C1 N3 Sc8(0001) surface (No. 166) | DFT (r2SCAN) (remark: on (0001), next to Sc) | energy of H2's fragments side by side in r2SCAN: -2.25 eV
Au1 In2 Pd1 Rh1(511) surface (No. 65) | DFT (r2SCAN) (remark: on (511), next to Au and Rh) | energy of H2's fragments side by side in r2SCAN: -0.62 eV